DFT results

We ran r2SCAN+D3(BJ)-ATM on BaZnOS (Cmcm) (remark: doubtful: it includes the strain energy of another functional's geometry) and found that its formation energy is -2.1 eV/atom.